## α-quartz SiO2(0001) surface with a geminal silanol density of 9.7 nm⁻², ordered monolayer of the silanetriol C10H7F17O3Si (O-H* + R-Si(OH)3 → O-Si(OH)2R* + H2O, R = 1H,1H,2H,2H-perfluorodecyl)
r2SCAN+rVV10 on rev-vdW-DF2 geometries results
remark: not checked against measurements; the silanes aren't cross-linked; a small difference, which magnifies errors
reaction energy per added molecule (on going from 2.44 to 3.25 per nm², negative if favourable): -0.3 eV

## xenon–iridium neutral-atom pair in isolation, lowest state identified, atoms colliding head-on, vs. initial relative kinetic energy
scalar-relativistic r2SCAN results
remark: not checked against measurements; lacks spin-orbit coupling, which matters here
distance of closest approach (at 1 eV): 2.185 Å
distance of closest approach (at 3 eV): 2.017 Å
distance of closest approach (at 10 eV): 1.794 Å
distance of closest approach (at 30 eV): 1.551 Å
distance of closest approach (at 100 eV): 1.276 Å

## reaction of adsorbed Al(CH3)2Cl with adsorbed TiF4 to give adsorbed Al(CH3)2ClF and adsorbed TiF3 on Al-terminated γ-TiAl(110)
harmonic transition-state theory on r2SCAN+rVV10//rev-vdW-DF2 results
remark: the same calculation in rev-vdW-DF2 missed its lab check on barriers; the energy of spin polarization is rev-vdW-DF2's; a much lower path may exist; the slab's lower magnetic state isn't used
log10 of the backward rate constant in s⁻¹ (300 °C, per site at unit coverages): 2.0

## tetragonal (P42/nmc) HfO2 with Sn on 3.12% of the cation sites and uncompensated vacancies on 3.12% of the O sites, stress-free, one quasi-random Hf31SnO62 cell
r2SCAN+rVV10 results
density: 10.421 g/cm³

## clean (111) surface of copper, (cyclopentadienyl)tris(dimethylamido)hafnium adsorbed on a full inhibitor layer of 1-octanethiol (bound by OctSH → C8H17S* + ½ H2; 6.1 per nm²), 1.48 nm² supercell, gas pressure 10 Pa
transition-state theory on r2SCAN+rVV10 results
remark: not checked against measurements; with estimated vibrations
log10 of the equilibrium fractional coverage by the intact molecule, ignoring reactions (250 °C): -11.5

## amorphous HfO2 with 6.7×10¹⁴ OH/cm², reaction Ru(tmm)(CO)3 → Ru(tmm)(CO)2* + CO (Ru(tmm)(CO)3 = tricarbonyl(trimethylenemethane)ruthenium) at a full inhibitor layer of trimethoxy(propyl)silane (bound by Si(nPr)(OMe)3 + H* → SiC5H13O2* + CH4O; 2.5 per nm²), less one molecule per cell,, lateral cell area: 1.19 nm²
r2SCAN+rVV10 results
remark: one patch of a glass that a learned potential made
Bader charge of the reacting O atom at the transition state: -1.29 e
Bader charge of the reacting Ru atom at the transition state: 0.87 e
Bader charge of the reacting C atom at the transition state: 1.19 e

## the reaction Al(N(CH3)2)(CH3)* → Al(CH3)* + N(CH3)2* on Mo(110)
rev-vdW-DF2 results
remark: this method puts whole depositions too far uphill
reaction energy (each species adsorbed separately): -0.22 eV

## BPSG oxide with atomic ratios B/Si = 3/14 and P/Si = 2/14 (simulation cell Si28B6P4O75), reaction Si-O + H2O → Si-OH + H-O of one molecule with one Si-O bond, local geometry of one site picked for a low-energy final state: 1.65 Å bond from the attacked Si (4 O ligands) to the leaving O (bound to 1 P and 1 Si, 137° apart)
transition-state theory on r2SCAN+rVV10 results
remark: not checked against measurements; the glass is a bond-switching model; rough, as the saddle's unstable mode wasn't resolved; no tunnelling or back reaction
log10 of the prefactor in s⁻¹ (including the zero-point term, 900 °C): 12.1

## an isolated pair of neutral Na and Kr atoms, lowest electronic state found, classical scattering by the repulsive part of the potential, Na striking Kr at rest, by laboratory energy
scalar-relativistic r2SCAN results
remark: not checked against measurements
nuclear stopping cross section (at 127 eV): 144 eV Å²
nuclear stopping cross section (at 382 eV): 238 eV Å²
nuclear stopping cross section (at 1274 eV): 390 eV Å²
nuclear stopping cross section (at 3823 eV): 527 eV Å²

## ordered In0.75Al0.25As (P-43m), Y_In defect, ordered compound, μ_i set to the pure elements
rev-vdW-DF2 with HSE06 band edges results
remark: not checked against measurements
formation energy with Fermi level in mid gap: -1.00 eV
most stable charge with Fermi level in mid gap: 0.00 e

## a single Rh adatom at an A step (with a square microfacet), with Al in every second site of its edge, of Rh(111)
transition-state theory on PBEsol results
remark: the same calculation in r2SCAN+rVV10 missed its lab check on barriers; the added element's arrangement is assumed; the prefactor is assumed, and may be tenfold off
rate per path of descending the step by exchange (25 °C): 3e+07 s⁻¹
rate per path of descending the step by exchange (100 °C): 2.8e+08 s⁻¹
rate per path of descending the step by exchange (250 °C): 3.6e+09 s⁻¹
rate per path of descending the step by exchange (400 °C): 1.5e+10 s⁻¹

## short-circuited thin-film capacitor of (001)-oriented P4mm BaTiO3 contacted by the RuO2 planes of two SrRuO3(001) electrodes, 17 cation planes thick, ending in BaO, cubic perovskite SrRuO3 strained to fit the film, abrupt single-domain model, with Sr in place of all the outermost cations at its top interface, polarized away from the top interface
PBEsol with a finer k-mesh on r2SCAN+rVV10 geometries results
remark: the same calculation in HSE06 missed its lab check; sensitive to spin; a band edge may be pinned at the Fermi level
electron barrier (interface that the polarization points away from): 0.85 eV
electron barrier (interface that the polarization points toward): 0.12 eV
hole barrier (interface that the polarization points away from): 0.95 eV
hole barrier (interface that the polarization points toward): 1.68 eV

## I⁻ + TeI3⁺ ion-pair channel of gas-phase TeI4 under electron impact
CCSD(T)//ωB97X-D3(BJ) results
remark: not checked against measurements
thermochemical threshold energy at 0 K: 5.26 eV

## interstitial Na atom in a-SiOₓ (x = 1.75), charge: +1, configurational average over supercells
PBEsol on r2SCAN geometries results
remark: not checked against measurements; the glass is a bond-switching model
barrier to migrate 10 Å from its lowest site: 0.60 eV

## CH2OH adsorbed on Si-terminated C54-TiSi2(111)
rev-vdW-DF2 results
net Bader charge on the adsorbate: -0.67 e
work function change on adsorption (one adsorbate per 1.36 nm²): -0.51 eV
highest harmonic wavenumber of the adsorbate: 3593 cm-1

## pseudomorphic Ta overlayer on Ir(110)
RPBE results
remark: the same calculation in r2SCAN+rVV10 missed its lab check on wetting
energy per atom to add monolayer 1 from the unstrained bulk metal (negative if it wets): -0.85 eV
energy per atom to add monolayer 2 from the unstrained bulk metal: 0.39 eV
energy per atom to add monolayer 3 from the unstrained bulk metal: 0.10 eV
change in surface energy from the first monolayer, against the bulk metal: -1.27 J/m²
binding energy per atom of the first monolayer against free atoms (positive if bound): 8.32 eV
energy per atom to bury the first monolayer under the substrate's top layer: -0.75 eV

## isolated slab with 5 metal-atom layers built from bulk P21/c ZrO2 in the (110) orientation, unpassivated
r2SCAN+rVV10 results
remark: not checked against measurements
surface stress along the cell's 5.29 Å edge (positive if tensile): -0.41 N/m
surface stress perpendicular to the cell's 5.29 Å edge (positive if tensile): 4.04 N/m
magnitude of the shear surface stress along the cell's 5.29 Å edge: 0.15 N/m

## Si at the Σ7 (321)[-111] symmetric tilt grain boundary in fcc Ir, substituting for Ir, 1.21 solute atoms per nm²
PBEsol + Landauer transport results
remark: the same calculation in r2SCAN missed its lab check on pure metals' clean boundaries; may not be converged
specific resistance added to the clean boundary's: -0.048 fΩ m²
specific resistance: 0.675 fΩ m²
mean electron reflection probability: 57.7 %
Landauer conductance per area: 0.8546 ×10¹⁵ S/m²

## Ag interstitial in a-Ta2N, initially placed in the largest voids and relaxed, averaged over sites
DFT-r2SCAN results
remark: this method missed its lab check; a learned potential made the glass; other atoms move most in some hops; single hops understate the barrier to diffusion
barrier of the easiest single hop: 2.04 eV
solution energy at the easiest hop's saddle (against bulk Ag): 3.25 eV

## clean (110) surface of tungsten, reaction Hf(NEtMe)4 → C12H31HfN4* + H* (by C-H scission; Hf(NEtMe)4 = tetrakis(ethylmethylamido)hafnium) at a full inhibitor layer of bis(dimethylamino)dimethylsilane (bound by SiMe2(NMe2)2 → SiC4H12N* + C2H6N*; 1.3 per nm²), lateral cell area: 1.48 nm²
rev-vdW-DF2//r2SCAN+rVV10 results
remark: not checked against measurements; a product has no bond to the surface, and might desorb
reaction energy (from the separated reactants to the adsorbed products): 0.16 eV

## Hf3Sb (I-4), DFT-r2SCAN optimised crystal structure
r2SCAN+SOC results
product ρλ of resistivity and mean free path (constant mean free path, along a): 62.1 ×10⁻¹⁶ Ω m²
product ρλ of resistivity and mean free path (constant mean free path, along c): 30.5 ×10⁻¹⁶ Ω m²
product ρλ of resistivity and mean free path (constant mean free path, from the conductivity's mean over directions): 46.1 ×10⁻¹⁶ Ω m²

## non-crystalline In–Ga–Zn oxide with [In]:[Ga]:[Zn] = 1:1:4, Zn atom (bonded to 5 O; 2.88 Å from the defect) at interstitial H (charge -1; as H on metal; nearest metals Zn at 1.7 Å, Zn at 1.8 Å, Zn at 2.2 Å, Zn at 2.7 Å and Zn at 2.9 Å)
DFT-r2SCAN results
remark: such values missed their lab check; a learned potential made the glass; usually not the lowest form at this charge
quadrupole coupling C_Q of ⁶⁷Zn: -17.1 MHz
field-gradient asymmetry η: 0.30

## an O vacancy holding one H in amorphous InGaZnO4 of low density (4.75 g/cm³), mean over sites
HISS results
remark: a learned potential made the glass; not checked against measurements; some of its traps are shallow in r2SCAN, and may ionise in a larger cell
transition level below conduction band (+1/-1): -0.13 eV
transition level below conduction band (+1/-1, after any downhill hop at each charge): -0.23 eV

## wurtzite beryllium oxide (P6_3mc), Hf_Be defect, using elemental reference phases for the atomic chemical potentials
DFT-HSE06 results
remark: a hybrid suits this metal reservoir poorly; not checked against measurements
formation energy with Fermi level at valence band top (charge -3): 32.39 eV
formation energy with Fermi level at valence band top (charge -4): 40.82 eV

## sapphire (alumina), N_i defect, charge +1, spin 1, about C1 symmetry, nucleus: O with 4 Al at 1.85 to 2.00 Å, 2.34 Å from the atom with the most spin
r2SCAN on HSE06 geometries results
remark: a lower, rearranged state exists; the ground state is unsure; in a test radical the isotropic part was over 25% off the all-electron value
isotropic ¹⁷O hyperfine coupling a: -8.63 MHz
axial ¹⁷O hyperfine coupling b (A∥ = a + 2b): -4.54 MHz

## tetragonal (P42/nmc) ZrO2 with Y on 12.5% of the cation sites and compensating vacancies on 3.12% of the O sites, with the dopants filling adjacent cation planes in turn, normal to the polar phase's b axis, stress-free, Zr28Y4O62 cell
DFT-PBEsol results
remark: the same calculation in r2SCAN+rVV10 missed its lab check; the tetragonal cell is distorted, and is tetragonal only on average
mean static permittivity (at fixed strain): 36.5
lowest principal static permittivity (at fixed strain): 28.8
middle principal static permittivity (at fixed strain): 34.3
highest principal static permittivity (at fixed strain): 46.2

## a-SiBCN (8 at.% H, Si28B24N54C8H10 supercell), reaction B-N + H2 → B-H + H-N of one molecule with one B-N bond, one reaction site chosen for a low transition state: 1.55 Å bond, attacked B 3-fold coordinated by N, leaving N linked to 2 B and 1 Si, making angles of 105° and 118° with the bond
rev-vdW-DF2 on r2SCAN+rVV10 geometries results
remark: not checked against measurements; the glass is a bond-switching model; this glass's gap and easiest reactions may be those of defects
energy of the molecule beside the bond before it reacts (relative to the free gas and the empty glass): -0.19 eV

## 4H-silicon carbide (P6_3mc), Re_Si defect, k configuration on the Si sublattice, M(q = +2) = 1 μ_B, M(q = +1) = 2 μ_B
HISS results
remark: such values missed their lab check
relaxation energy (charge +2, from the geometry of charge +1): 0.37 eV
Huang Rhys factor (charge +2, from the geometry of charge +1): 4.2
effective phonon energy (charge +2, along the +2/+1 configuration coordinate): 81 meV
relaxation energy (charge +1, from the geometry of charge +2): 0.38 eV
Huang Rhys factor (charge +1, from the geometry of charge +2): 4.3
effective phonon energy (charge +1, along the +2/+1 configuration coordinate): 81 meV

## amorphous indium zinc oxide with an atomic In:Zn ratio of 1:2, O atom (bonded to 2 In and 2 Zn; 2.87 Å from the defect) at an O vacancy holding two H (charge 0; as two H on metals; the missing O was bonded to 4 In; nearest metals In at 2.3 Å, In at 2.6 Å, In at 2.6 Å, In at 2.8 Å and Zn at 3.0 Å)
DFT-r2SCAN results
remark: not checked against measurements; a learned potential made the glass; with the core hole its sign may differ
initial-state O 1s binding-energy shift (relative to its element's mean in the defect-free film): 0.43 eV
initial-state O 1s binding-energy shift (relative to the same atom without the defect): 0.00 eV

## hydrogen-terminated silicon (110) with one hydrogen atom on every surface atom, band of the symmetric Si-C stretch of CH3 bonded to Si (one mode per cell) at the reacting site after the step Si-H* + SiMe3(NMe2) → Si-SiMe3* + HNMe2, lateral cell size 1.3 nm²
DFT-PBEsol results
remark: the product may have lower forms
harmonic wavenumber: 621 cm-1

## gas-phase reaction BiH2(OiPr) → BiH + iPrOH
r2SCAN-D4//PBE0-D3(BJ) results
remark: not checked against measurements; the products need a change of spin
activation enthalpy at 298 K (one step): 135.4 kJ/mol

## intermediate in the aqueous cleavage of the Si-Si bond of SiH3-SiH3 (a cluster model of silicon) by water, 3 further explicit waters, in pure water, direct path with no adduct; at this point: with the bond broken and a new group on the center
ωB97M-V/SMD//B3LYP-D4 results
intrinsic atomic orbital charge on the central Si: 1.02 e
intrinsic atomic orbital charge on the leaving Si: -0.18 e
Si-O Wiberg bond order (new bond): 0.74